With r2SCAN+SOC, we obtain for TiNb2 (Cmcm, #63) ((100) biaxial strain, ε = +2%) a density of states within about 0.2 eV of the Fermi energy of 1.484 states/eV per atom. Calculations on MoGa (Pnma, #62) with DFT-r2SCAN yield a density of states within about 0.2 eV of the Fermi energy of 0.947 states/eV per atom and a total energy with respect to the I41/amd structure of 5.81 meV atom⁻¹. With vdW-DF2, we obtain for MgCdNi4Ga2 (Cmmm, #65) (in the unit cell of MgCdPt4Ga2) a density of states within about 0.2 eV of the Fermi energy of 0.702 states/eV per atom. With DFT-r2SCAN, we obtain for Ag2CuIn4 (C2/m, #12) (P = 3 GPa) a density of states within about 0.2 eV of the Fermi energy of 0.341 states/eV per atom. With BEEF-vdW, we obtain for Gd3InO (Pm-3m, #221) a density of states within about 0.2 eV of the Fermi energy of 1.796 states/eV per atom, a spin polarization near EF of -64.85 % and a maximum atom-resolved spin moment of 6.789 μ_B. Calculations on Hg2Al3 (P-3m1, #164) with WC yield a density of states within about 0.2 eV of the Fermi energy of 0.356 states/eV per atom. Calculations on Sr2PtLi (R3m, #160) (in the unit cell of Sr2PtZn) with rMS-RPBEl yield a density of states within about 0.2 eV of the Fermi energy of 0.634 states/eV per atom. Calculations on Sn4C2TeSe (P-6m2) (at 3 GPa) with r2SCAN+SOC yield a density of states within about 0.2 eV of the Fermi energy of 0.372 states/eV per atom.